Simulation summary

r2SCAN+rVV10 gives orthorhombic CsLuInAsTe2 [Cmcm] a ρ of 6.15 g/cm^3, an energy above the convex hull of competing phases of 51 meV atom⁻¹ and an atomization energy per atom of 3.81 eV atom⁻¹. HSE06 hybrid DFT gives orthorhombic K2HgSe2 [Pbam] a computed direct band gap of 2.60 eV.